Simulation summary

[r2SCAN] BaHf(BO3)2 in R-3c: ρ_calc = 5.54 g/cm³, signed distance to the hull of all other phases (positive above) = -39 meV atom⁻¹, cohesive energy of the solid = 6.98 eV per atom